When the aqueous cleavage of the Si-O bond of Si(CH2Cl)(OH)2-OSiH3 (a cluster model of a low-k film or a silane's monolayer) by F⁻ (3 added explicit waters, c(etchant) = 1 mol/L, along the associative path) is calculated with ωB97M-V/C-PCM//B3LYP-D4 (remark: this method missed its lab check), the Gibbs free energy barrier at 25 °C (largest rise from the reactants or any preceding minimum) is 56.0 kJ mol⁻¹ and the log10 of the per-bond transition state theory rate in s⁻¹ at 25 °C in 1 M etchant is 3.0.